Simulation summary

tetragonal Cr4NiV5(1 0 1) slab [P4/mmm, no. 123], 5.7-Å-thick slab by HISS (remark: doubtful: it includes the strain energy of another functional's geometry) → specific surface energy 3.22 J m-2
rhombohedral Rh2Ta3V3(10-10) slab [R32, no. 155], 4.0-Å-thick slab by r2SCAN meta-GGA → specific surface energy 2.93 J m-2
orthorhombic CHf3N2Nb(1 0 0) slab [Imm2, no. 44], 11.1-Å-thick slab by GGA-PBEsol → specific surface energy 1.78 J m-2
orthorhombic Ga6PdRu5(0 0 1) slab [Immm, no. 71], 19.1-Å-thick slab by GGA-PBEsol → specific surface energy 1.99 J m-2